HfNb5C4 (C2/m), neutral C vacancy / r2SCAN / vacancy-induced change in total magnetic moment: 0.00 μ_B
HgBe2Te3 (Cc), V_Te^× / r2SCAN+rVV10 / vacancy-induced change in total magnetic moment: 0.00 μ_B